Computed values

We ran SCAN on ordered TaS₀.₅Se₁.₅ (Pm) (remark: doubtful: it includes the strain energy of another functional's geometry) and found that its formation energy is -0.92 eV per atom. We ran SevenNet-0+D3(BJ) (machine-learned potential) on Li₃PSe₄ (I4̄2m) and found that its formation energy is -0.76 eV per atom. We ran DFT-LDA on CdBrCl (Cm) and found that its formation energy is -1.40 eV per atom. We ran BLYP on Ti₂NO (R3̄m) (remark: doubtful: it includes the strain energy of another functional's geometry) and found that its formation energy is -2.09 eV per atom.